Relaxed structures from a DFT study of an N vacancy near the interface of SiO2 on the polar faces of Al0.25Ga0.75N

They can include metastable forms and reference structures, such as a clean host or a free molecule. Learned potentials proposed many of the starting structures, and made any amorphous part.

A periodic cell (Al20Ga59H6N74O73Si33, net moment 1 μB), relaxed in r2SCAN:
265
Lattice="11.4786 0 0 -0.4415 11.4701 0 0.8757 -0.6175 24.9292" pbc="T T T"
N 2.264 8.849 0.418
N 8.478 7.182 0.493
N 4.614 11.09 0.558
N 9.39 4.164 0.69
N 3.284 5.733 0.726
N 0.142 6.456 0.704
N 5.404 7.948 0.681
N 6.226 4.908 0.755
N 10.731 9.572 0.846
N 7.771 10.33 0.837
N 1.862 0.425 0.853
N 10.359 1.136 0.933
N 7.213 1.915 0.865
N 4.117 2.716 0.945
N 1.024 3.405 0.854
Ga 10.275 7.72 1.239
Ga 4.057 9.331 1.155
Ga 6.781 0.093 1.342
Ga 3.727 0.867 1.29
Ga 11.142 4.708 1.342
Ga 8.019 5.413 1.262
Ga 1.903 7.041 1.262
Ga 7.204 8.524 1.298
Al 1.028 10.079 1.272
Ga 9.001 2.399 1.41
Ga 2.775 3.992 1.438
Al 5.007 6.192 1.379
Al 9.465 10.862 1.448
Al 0.58 1.665 1.458
Ga 5.896 3.179 1.5
N 4.048 9.282 3.144
N 8.028 5.458 3.25
N 1.963 7.022 3.247
N 10.256 7.728 3.22
N 1.073 10 3.186
N 6.77 0.096 3.293
N 3.708 0.881 3.265
N 0.615 1.657 3.322
N 11.165 4.698 3.287
N 5.006 6.265 3.299
N 7.131 8.493 3.266
N 9.418 10.798 3.323
N 8.967 2.414 3.352
N 5.901 3.219 3.41
N 2.807 4.024 3.372
Al 5.357 8.077 3.778
Ga 1.94 0.34 3.871
Ga 10.314 1.129 3.935
Ga 4.114 2.669 3.95
Ga 9.389 4.217 3.932
Al 6.316 4.988 3.935
Al 3.266 5.775 3.932
Ga 0.158 6.489 3.877
Ga 8.498 7.227 3.904
Al 2.352 8.776 3.855
Ga 10.766 9.509 3.866
Ga 7.636 10.274 3.938
Ga 4.557 11.055 3.896
Ga 7.203 1.882 3.969
Ga 1.03 3.448 3.953
N 1.936 0.341 5.816
N 6.353 4.929 5.82
N 3.296 5.793 5.832
N 2.367 8.726 5.771
N 10.773 9.508 5.812
N 4.605 11.078 5.85
N 10.313 1.096 5.869
N 7.209 1.817 5.903
N 4.116 2.657 5.888
N 1.013 3.45 5.884
N 9.456 4.211 5.878
N 0.196 6.446 5.852
N 8.503 7.256 5.863
N 7.583 10.21 5.906
Ga 4.246 9.185 6.307
Al 1.949 6.981 6.425
Al 6.771 0.069 6.484
Ga 3.692 0.849 6.48
Ga 0.619 1.622 6.472
Ga 8.987 2.394 6.462
Ga 5.905 3.163 6.496
Ga 2.809 3.983 6.464
Al 11.195 4.693 6.461
Ga 8.087 5.45 6.527
Ga 10.313 7.737 6.459
Ga 1.064 10.032 6.451
Ga 9.42 10.759 6.453
Ga 5.138 6.301 6.565
Al 7.205 8.441 6.556
N 11.196 4.659 8.345
N 1.944 6.947 8.325
N 4.216 9.2 8.349
N 6.775 0.092 8.379
N 3.681 0.873 8.435
N 0.659 1.567 8.415
N 8.989 2.374 8.382
N 2.822 3.908 8.399
N 10.288 7.758 8.407
N 7.152 8.465 8.445
N 1.083 10.081 8.415
N 9.449 10.755 8.388
N 5.879 3.205 8.452
N 8.047 5.426 8.482
N 5.074 6.206 8.577
Al 4.129 2.663 8.949
Ga 0.135 6.455 8.946
Ga 2.411 8.747 8.895
Al 1.966 0.356 9.044
Ga 10.32 1.091 8.976
Ga 7.22 1.891 9.03
Ga 1.044 3.38 9.041
Ga 9.432 4.152 9.03
Ga 7.669 10.268 9.006
Ga 4.573 11.019 9.005
Ga 3.284 5.668 9.053
Ga 8.532 7.22 9.115
Ga 10.794 9.524 9.073
Al 6.338 4.92 9.165
Al 5.445 7.981 9.159
N 4.099 2.713 10.788
N 2.381 8.676 10.84
N 10.313 1.104 10.881
N 9.449 4.089 10.942
N 0.166 6.479 10.87
N 7.707 10.271 10.923
N 1.998 0.375 10.995
N 7.269 1.896 10.98
N 1.005 3.295 10.988
N 3.207 5.706 11.045
N 4.545 11.006 11.005
N 6.335 4.906 11.123
N 8.549 7.228 11.052
N 10.842 9.564 11.074
Al 1.888 6.946 11.193
N 5.361 8.065 11.154
Ga 6.804 0.094 11.521
Ga 3.812 0.98 11.49
Ga 11.215 4.662 11.528
Ga 9.447 10.817 11.537
Al 0.562 1.526 11.566
Al 9.033 2.353 11.564
Ga 5.835 3.06 11.598
Ga 1.195 10.035 11.566
Ga 2.758 3.874 11.67
Ga 8.177 5.391 11.677
Ga 10.344 7.728 11.747
Ga 7.232 8.523 11.697
Al 3.959 9.32 11.655
Ga 4.989 6.198 11.806
O 5.097 1.967 13.044
O 2.688 9.734 13.102
O 11.725 0.939 13.184
H 2.802 3.743 13.187
O 6.95 -0.093 13.292
O 9.32 2.117 13.257
O 11.414 5.134 13.266
H 10.549 7.849 13.26
O 8.719 5.257 13.39
O 7.548 8.894 13.465
O 5.005 6.03 13.635
O 9.098 11.022 13.748
Si 10.308 1.067 13.966
Si 7.514 10.39 14.047
Si 10.111 5.232 14.197
O 3.291 7.696 14.623
Si 5.23 2.269 14.652
Si 3.014 9.277 14.68
O 6.404 3.414 14.772
O 4.395 10.057 14.916
Si 4.154 6.354 14.964
O 3.757 2.711 15.157
O 10.175 3.991 15.225
O 3.009 5.226 15.241
O 10.125 6.544 15.186
O 10.641 1.446 15.501
O 5.644 1.018 15.576
O 6.931 10.458 15.567
O 1.173 3.222 15.682
Si 2.705 3.743 15.82
O 1.889 9.543 15.813
O 7.773 5.586 15.898
Si 5.389 10.914 15.861
Si 11.086 2.942 16.014
Si 7.14 4.073 16.07
O 5.057 6.585 16.333
Si 8.968 6.665 16.291
O 8.649 8.263 16.517
O 10.923 9.666 16.647
O 8.151 3.005 16.744
O 5.938 4.271 17.146
Si 0.971 9.398 17.159
O 2.985 3.785 17.391
Si 9.476 9.394 17.352
O 4.899 10.565 17.355
O 10.642 3.056 17.581
O 8.612 10.743 17.634
Si 5.598 5.768 17.663
O 9.482 6.183 17.752
O 1.07 7.939 17.908
Si 9.085 2.965 18.081
O 1.446 10.541 18.23
O 6.928 6.282 18.491
Si 3.134 4.619 18.744
O 4.393 5.646 18.724
O 9.88 8.908 18.85
Si 5.377 -0.449 18.906
O 8.899 1.588 18.884
Si 8.438 5.781 18.927
Si 8.477 0.041 18.966
O 1.828 5.548 18.963
O 4.484 0.897 19.107
O 8.593 4.168 19.068
O 6.902 -0.051 19.174
Si 1.379 7.071 19.27
Si 1.687 -0.362 19.752
O 3.394 3.446 19.812
O 4.456 9.734 19.792
O 2.096 1.19 19.953
O 2.601 7.824 20.011
Si 3.582 1.864 20.068
Si 9.959 9.84 20.185
O 11.191 10.875 20.17
O 8.905 6.5 20.293
O 11.577 6.884 20.268
O 8.658 10.777 20.274
Si 3.268 9.118 20.714
O 2.15 10.284 20.807
Si 10.191 7.126 21.059
O 10.059 8.72 21.327
O 4.335 1.903 21.494
O 5.782 -0.246 22.069
O 3.629 8.669 22.241
Si 5.242 1.168 22.585
O 10.104 6.459 22.568
O 5.331 4.173 23.247
O 1.521 7.326 23.221
O 6.144 8.647 23.153
O 11.473 4.276 23.286
O 6.446 1.938 23.363
O 10.181 1.919 23.389
O 8.77 4.113 23.389
O 2.74 4.721 23.351
O 7.394 6.259 23.392
O 1.535 0.904 23.492
O 4.682 6.608 23.529
Si 2.662 8.397 23.534
Ga 6.022 10.39 23.506
O 8.21 -0.555 23.552
O 8.733 8.332 23.566
O 10.339 10.353 23.612
O 4.12 0.662 23.724
Ga 7.008 3.721 23.73
Ga 1.171 5.586 23.676
Si 8.952 6.745 23.676
O 1.973 9.883 23.651
Si 10.199 3.465 23.802
Si 6.145 7.243 23.829
Ga 11.272 0.599 23.88
Si 4.194 5.083 23.852
Si 2.701 -0.039 24.021
Si 8.866 9.861 23.991
H 8.054 1.272 24.768
H 1.934 2.778 24.757
H 11.542 9.049 24.754
H 5.081 2.153 24.861

A periodic cell (Al20Ga59H6N74O73Si33, charge -2, net moment 1 μB), relaxed in r2SCAN:
265
Lattice="11.4786 0 0 -0.4415 11.4701 0 0.8757 -0.6175 24.9292" pbc="T T T"
N 2.211 8.865 0.372
N 8.435 7.206 0.492
N 4.572 11.108 0.515
N 5.366 7.963 0.644
N 9.347 4.178 0.66
N 6.186 4.927 0.733
N 3.251 5.752 0.698
N 0.098 6.47 0.668
N 1.809 0.433 0.822
N 7.168 1.927 0.837
N 0.985 3.419 0.83
N 10.683 9.584 0.815
N 7.722 10.336 0.801
N 10.315 1.15 0.911
N 4.07 2.737 0.92
Ga 4.008 9.348 1.119
Ga 1.862 7.053 1.237
Ga 10.233 7.732 1.229
Ga 6.735 0.104 1.324
Ga 3.68 0.883 1.264
Ga 11.101 4.721 1.323
Ga 7.977 5.427 1.255
Ga 7.144 8.536 1.311
Al 0.978 10.089 1.254
Al 0.536 1.68 1.443
Ga 8.953 2.414 1.393
Ga 2.734 4.015 1.428
Al 4.97 6.22 1.381
Al 9.413 10.871 1.427
Ga 5.85 3.192 1.482
N 3.967 9.314 3.062
N 3.65 0.903 3.227
N 7.982 5.459 3.225
N 1.916 7.029 3.208
N 10.206 7.73 3.192
N 1.006 10.013 3.153
N 6.715 0.102 3.263
N 0.562 1.672 3.299
N 8.913 2.423 3.325
N 11.118 4.707 3.258
N 4.966 6.288 3.288
N 7.06 8.494 3.256
N 9.352 10.804 3.293
N 5.85 3.225 3.381
N 2.763 4.045 3.352
Ga 1.888 0.35 3.85
Al 2.292 8.787 3.819
Ga 10.703 9.516 3.844
Ga 10.257 1.133 3.911
Ga 4.064 2.682 3.94
Ga 0.988 3.463 3.941
Ga 9.343 4.222 3.919
Al 6.267 4.994 3.932
Al 3.235 5.797 3.934
Ga 0.117 6.496 3.864
Ga 8.44 7.232 3.891
Al 5.254 8.136 3.854
Ga 7.566 10.265 3.933
Ga 4.493 11.066 3.869
Ga 7.148 1.886 3.955
N 2.269 8.733 5.717
N 1.874 0.349 5.785
N 10.25 1.087 5.833
N 6.338 4.857 5.797
N 3.282 5.817 5.82
N 0.168 6.437 5.823
N 8.486 7.226 5.831
N 10.696 9.507 5.775
N 4.529 11.13 5.813
N 7.166 1.791 5.879
N 4.061 2.67 5.871
N 0.979 3.459 5.864
N 9.427 4.197 5.854
N 7.497 10.16 5.884
Ga 4.206 9.176 6.142
Ga 0.556 1.628 6.434
Ga 8.934 2.388 6.442
Al 11.158 4.694 6.447
Al 1.924 6.99 6.406
Ga 10.27 7.722 6.424
Ga 0.995 10.025 6.406
Ga 9.33 10.74 6.416
Al 6.704 0.044 6.452
Ga 3.628 0.865 6.465
Ga 5.859 3.139 6.491
Ga 2.785 4.02 6.458
Ga 8.046 5.429 6.508
Al 7.097 8.326 6.54
Ga 5.241 6.351 6.575
N 6.713 0.078 8.342
N 11.147 4.655 8.328
N 1.903 6.942 8.303
N 4.173 9.164 8.26
N 1.009 10.06 8.345
N 9.375 10.759 8.336
N 3.614 0.859 8.428
N 0.585 1.573 8.366
N 8.929 2.375 8.357
N 5.826 3.183 8.449
N 2.781 3.903 8.396
N 10.236 7.727 8.358
N 7.123 8.451 8.433
N 7.997 5.403 8.465
N 5.03 6.162 8.598
Ga 10.255 1.085 8.937
Ga 0.102 6.458 8.926
Ga 2.363 8.757 8.883
Ga 4.519 10.962 8.945
Al 1.865 0.323 8.973
Ga 7.165 1.866 9.012
Al 4.079 2.654 8.953
Ga 0.999 3.377 9.013
Ga 9.384 4.147 9.023
Ga 10.716 9.505 9.002
Ga 7.604 10.25 8.967
Ga 3.24 5.671 9.059
Ga 8.484 7.2 9.092
Al 5.404 7.951 9.108
Al 6.292 4.899 9.178
N 10.244 1.105 10.846
N 4.058 2.662 10.814
N 0.129 6.486 10.846
N 2.322 8.711 10.814
N 1.855 0.356 10.874
N 7.226 1.872 10.949
N 9.408 4.083 10.943
N 10.68 9.527 10.937
N 7.612 10.274 10.885
N 0.964 3.304 10.956
N 8.494 7.194 11.028
N 4.475 10.955 10.967
N 6.301 4.887 11.143
N 3.153 5.704 11.071
N 5.348 8.027 11.081
Ga 3.646 0.871 11.238
Al 1.846 6.987 11.208
Ga 9.363 10.803 11.447
Ga 6.713 0.086 11.505
Al 0.503 1.534 11.495
Al 8.976 2.341 11.548
Ga 11.184 4.675 11.499
Ga 5.81 3.042 11.613
Ga 7.187 8.51 11.645
Ga 2.713 3.857 11.678
Ga 8.147 5.383 11.706
Ga 10.28 7.739 11.693
Al 3.944 9.22 11.652
Ga 0.992 10.007 11.675
Ga 4.954 6.206 11.799
O 11.693 1.056 13.14
O 5.325 2.129 13.147
H 2.766 3.697 13.196
O 11.441 5.139 13.24
H 10.473 7.836 13.208
O 6.894 -0.146 13.273
O 9.249 2.133 13.255
O 3.207 9.122 13.252
O 8.753 5.288 13.421
O 7.567 8.883 13.41
O 5.002 6.211 13.649
O 9.082 11.047 13.7
Si 10.284 1.097 13.923
Si 7.517 10.377 13.994
Si 10.161 5.242 14.199
Si 5.406 2.352 14.731
Si 3.24 9.18 14.865
O 6.503 3.549 14.96
Si 4.359 6.314 15.118
O 4.305 10.349 15.134
O 3.895 2.687 15.23
O 10.288 3.997 15.231
O 10.218 6.537 15.222
O 3.149 5.214 15.252
O 3.682 7.745 15.409
O 10.681 1.449 15.461
O 6.994 10.429 15.537
O 5.913 1.137 15.672
O 1.298 3.199 15.659
O 1.877 9.476 15.746
Si 2.826 3.732 15.822
Si 5.519 11.02 15.935
Si 11.206 2.918 15.973
O 7.978 5.487 16.091
Si 7.329 3.989 16.266
O 5.395 6.231 16.398
Si 9.121 6.631 16.385
O 8.711 8.21 16.592
O 10.938 9.682 16.704
O 8.373 2.878 16.809
Si 1.016 9.394 17.118
O 3.099 3.805 17.401
Si 9.504 9.37 17.415
O 6.25 4.077 17.489
O 5.197 10.652 17.471
O 10.855 3.002 17.572
O 8.596 10.688 17.736
Si 5.827 5.6 17.834
O 9.693 6.209 17.848
O 1.099 7.965 17.94
Si 9.325 2.893 18.131
O 1.533 10.555 18.163
O 7.124 6.206 18.651
Si 3.237 4.633 18.753
O 4.548 5.593 18.815
O 1.954 5.596 18.93
O 9.921 8.866 18.906
Si 5.531 -0.376 19.009
O 9.163 1.536 18.979
Si 8.661 5.734 19.007
Si 8.586 0.038 19.087
O 4.566 0.929 19.149
O 8.864 4.122 19.103
Si 1.486 7.1 19.275
O 7.019 0.101 19.387
Si 1.762 -0.355 19.679
O 3.411 3.461 19.835
O 4.585 9.777 19.841
O 2.137 1.204 19.885
O 2.73 7.864 19.972
Si 3.611 1.882 20.07
O 11.271 10.865 20.107
Si 10.066 9.808 20.223
O 11.741 6.86 20.34
O 9.095 6.442 20.388
O 8.756 10.725 20.375
Si 3.358 9.158 20.709
O 2.23 10.316 20.747
Si 10.361 7.112 21.141
O 10.253 8.71 21.372
O 4.305 1.924 21.521
O 5.745 -0.23 22.071
O 3.634 8.706 22.251
Si 5.215 1.18 22.601
O 10.199 6.485 22.665
O 6.15 8.653 23.113
O 5.303 4.179 23.224
O 1.506 7.333 23.165
O 8.744 4.119 23.347
O 11.468 4.246 23.262
O 2.716 4.75 23.32
O 10.138 1.926 23.36
O 6.423 1.951 23.363
O 7.403 6.28 23.367
O 8.177 -0.542 23.513
O 1.496 0.923 23.457
O 4.682 6.613 23.486
Si 2.622 8.42 23.51
O 8.735 8.354 23.503
Ga 5.992 10.39 23.497
O 1.92 9.904 23.594
O 10.303 10.379 23.587
O 4.078 0.672 23.72
Ga 6.983 3.743 23.725
Ga 1.133 5.597 23.652
Si 8.955 6.775 23.683
Si 10.167 3.471 23.777
Si 4.172 5.1 23.829
Si 6.139 7.253 23.801
Ga 11.235 0.62 23.868
Si 2.653 -0.027 23.997
Si 8.83 9.877 23.964
H 8.007 1.284 24.742
H 1.896 2.793 24.734
H 11.491 9.059 24.724
H 5.03 2.188 24.838

A periodic cell (Al20Ga59H6N74O73Si33, charge +3), relaxed in r2SCAN:
265
Lattice="11.4786 0 0 -0.4415 11.4701 0 0.8757 -0.6175 24.9292" pbc="T T T"
N 2.276 8.836 0.414
N 8.526 7.155 0.471
N 4.633 11.126 0.576
N 9.403 4.155 0.678
N 6.264 4.844 0.717
N 3.267 5.677 0.697
N 0.171 6.437 0.686
N 1.024 3.386 0.839
N 10.745 9.558 0.839
N 7.798 10.353 0.813
N 1.879 0.415 0.854
N 10.375 1.131 0.915
N 7.238 1.892 0.862
N 4.133 2.708 0.949
N 5.422 7.9 0.864
Ga 4.024 9.389 1.071
Ga 8.036 5.393 1.234
Ga 1.923 7.021 1.231
Ga 10.32 7.701 1.214
Ga 7.351 8.54 1.216
Ga 6.805 0.086 1.341
Ga 3.729 0.872 1.289
Ga 11.153 4.696 1.315
Al 4.993 6.029 1.305
Al 1.037 10.073 1.251
Al 0.589 1.651 1.437
Ga 9.024 2.391 1.385
Ga 2.762 3.954 1.42
Al 9.494 10.867 1.42
Ga 5.92 3.139 1.488
Al 5.409 7.995 3.032
N 8.032 5.458 3.245
N 5 6.192 3.225
N 1.982 7.016 3.242
N 10.276 7.721 3.212
N 7.184 8.494 3.208
N 4.078 9.268 3.152
N 1.095 9.99 3.184
N 6.785 0.085 3.304
N 3.723 0.867 3.28
N 0.627 1.646 3.311
N 8.978 2.412 3.342
N 11.171 4.693 3.275
N 9.439 10.795 3.307
N 5.916 3.208 3.413
N 2.806 4.004 3.364
Al 2.378 8.767 3.829
Ga 10.783 9.504 3.839
Ga 1.946 0.333 3.859
Ga 10.327 1.131 3.908
Ga 4.122 2.662 3.927
Ga 1.025 3.436 3.93
Ga 9.396 4.214 3.913
Al 6.324 4.982 3.899
Al 3.264 5.756 3.88
Ga 0.17 6.479 3.851
Ga 8.516 7.223 3.874
Ga 7.662 10.27 3.897
Ga 4.575 11.034 3.866
Ga 7.223 1.876 3.954
N 1.942 0.342 5.82
N 6.336 4.983 5.815
N 3.255 5.774 5.808
N 0.208 6.445 5.84
N 2.368 8.731 5.776
N 10.767 9.512 5.803
N 10.324 1.128 5.852
N 7.211 1.821 5.898
N 4.123 2.674 5.88
N 0.988 3.447 5.871
N 9.439 4.23 5.871
N 8.519 7.268 5.856
N 7.62 10.267 5.884
N 4.621 11.052 5.85
Al 1.929 6.979 6.443
Al 6.788 0.082 6.507
Ga 3.676 0.898 6.489
Ga 0.617 1.629 6.484
Ga 8.993 2.41 6.466
Ga 5.923 3.129 6.5
Ga 2.747 3.928 6.472
Al 11.183 4.699 6.463
Ga 8.098 5.467 6.546
Ga 10.37 7.731 6.468
Ga 1.005 10.064 6.481
Ga 9.473 10.824 6.455
Ga 3.877 9.507 6.599
Ga 4.928 5.871 6.683
Al 7.605 8.619 6.674
N 11.192 4.674 8.344
N 1.936 6.964 8.326
N 6.764 0.108 8.393
N 3.682 0.889 8.435
N 0.66 1.574 8.421
N 8.986 2.384 8.38
N 5.874 3.232 8.444
N 2.817 3.929 8.4
N 10.283 7.777 8.413
N 7.143 8.481 8.435
N 4.169 9.235 8.438
N 1.077 10.092 8.437
N 9.442 10.762 8.384
N 8.041 5.444 8.486
N 5.056 6.229 8.541
Ga 10.319 1.104 9.004
Al 4.122 2.682 8.974
Ga 9.435 4.157 9.045
Ga 0.127 6.461 8.982
Ga 2.338 8.733 9.012
Al 1.968 0.374 9.092
Ga 7.225 1.916 9.058
Ga 1.027 3.388 9.066
Ga 3.224 5.685 9.117
Ga 10.782 9.546 9.13
Ga 7.671 10.321 9.063
Ga 4.577 11.09 9.105
Al 6.353 4.925 9.199
Ga 8.547 7.214 9.159
Al 5.44 8.007 9.185
N 4.095 2.735 10.797
N 10.306 1.113 10.893
N 9.439 4.102 10.945
N 0.155 6.495 10.891
N 2.356 8.674 10.919
N 2.012 0.399 11.024
N 7.26 1.92 10.996
N 0.994 3.308 10.999
N 7.705 10.291 10.951
N 6.326 4.929 11.124
N 3.191 5.724 11.067
N 8.54 7.249 11.07
N 5.35 8.08 11.143
N 10.839 9.589 11.111
N 4.539 11.032 11.053
Al 1.86 6.948 11.327
Ga 6.806 0.12 11.568
Ga 3.819 1.023 11.598
Al 0.556 1.535 11.591
Al 9.033 2.367 11.588
Ga 5.822 3.079 11.627
Ga 11.199 4.67 11.559
Ga 9.446 10.839 11.624
Ga 2.747 3.878 11.694
Ga 8.174 5.405 11.7
Ga 7.222 8.542 11.724
Al 3.945 9.346 11.706
Ga 1.19 10.076 11.668
Ga 4.982 6.212 11.838
Ga 10.337 7.749 11.788
O 5.047 1.942 13.04
O 2.649 9.819 13.121
O 11.716 0.902 13.187
H 2.796 3.745 13.205
O 6.96 -0.063 13.324
O 9.332 2.113 13.267
O 11.436 5.17 13.277
H 10.537 7.869 13.3
O 8.746 5.266 13.385
O 7.522 8.905 13.48
O 5 6.014 13.641
O 9.095 11.017 13.742
Si 10.311 1.065 13.996
Si 7.501 10.396 14.083
Si 10.128 5.243 14.219
O 3.256 7.699 14.492
Si 5.197 2.267 14.665
O 6.386 3.4 14.731
Si 3.002 9.282 14.686
O 4.414 10.018 14.882
Si 4.112 6.369 14.95
O 3.728 2.734 15.139
O 10.172 3.978 15.205
O 2.968 5.242 15.218
O 10.129 6.551 15.197
O 10.64 1.442 15.521
O 5.595 1.002 15.567
O 6.914 10.468 15.593
O 1.153 3.226 15.684
Si 2.678 3.76 15.824
O 1.915 9.526 15.842
O 7.754 5.612 15.851
Si 5.358 10.901 15.866
Si 11.071 2.947 16.035
Si 7.111 4.101 16.03
O 4.99 6.642 16.317
Si 8.949 6.68 16.285
O 8.651 8.281 16.501
O 10.941 9.656 16.635
O 8.115 3.039 16.719
O 5.882 4.317 17.07
Si 0.975 9.38 17.179
Si 9.491 9.401 17.341
O 4.831 10.545 17.338
O 2.967 3.804 17.386
O 10.599 3.076 17.585
Si 5.553 5.801 17.635
O 8.642 10.76 17.61
O 9.444 6.183 17.744
O 1.072 7.911 17.9
Si 9.034 2.984 18.068
O 1.44 10.511 18.264
O 6.889 6.304 18.453
Si 3.121 4.619 18.75
O 4.365 5.662 18.711
O 9.892 8.919 18.844
Si 8.47 0.043 18.933
O 8.836 1.603 18.857
Si 8.387 5.789 18.908
Si 4.921 10.993 18.892
O 1.807 5.528 19
O 6.897 -0.111 19.123
O 4.49 0.877 19.123
O 8.53 4.177 19.06
Si 1.361 7.056 19.271
Si 1.69 -0.375 19.779
O 3.408 3.436 19.8
O 4.457 9.704 19.784
O 2.093 1.182 19.961
O 2.569 7.816 20.031
Si 3.577 1.856 20.058
Si 9.947 9.85 20.181
O 11.204 10.853 20.228
O 8.851 6.507 20.28
O 11.543 6.897 20.255
O 8.66 10.806 20.252
Si 3.267 9.104 20.703
O 2.175 10.29 20.838
Si 10.149 7.135 21.018
O 9.987 8.72 21.326
O 4.32 1.902 21.499
O 5.779 -0.264 22.048
O 3.653 8.644 22.237
O 10.093 6.449 22.533
Si 5.236 1.154 22.559
O 5.359 4.154 23.23
O 1.514 7.326 23.236
O 11.488 4.262 23.283
O 2.752 4.717 23.293
O 6.452 1.896 23.36
O 10.171 1.905 23.396
O 8.785 4.124 23.374
O 6.098 8.672 23.423
O 8.244 -0.552 23.513
O 1.556 0.908 23.501
O 7.389 6.259 23.473
Si 2.665 8.393 23.503
Ga 6.05 10.45 23.498
Ga 1.184 5.575 23.63
O 4.708 6.583 23.599
O 8.726 8.314 23.598
O 10.377 10.335 23.604
O 4.144 0.643 23.732
Ga 7.036 3.661 23.674
Si 8.972 6.722 23.653
O 1.981 9.872 23.665
Ga 11.289 0.592 23.838
Si 10.209 3.457 23.779
Si 4.201 5.043 23.813
Si 6.151 7.214 23.933
Si 2.719 -0.047 24.01
Si 8.894 9.861 23.952
H 1.931 2.752 24.741
H 11.562 9.035 24.745
H 8.079 1.249 24.764
H 5.099 2.131 24.862
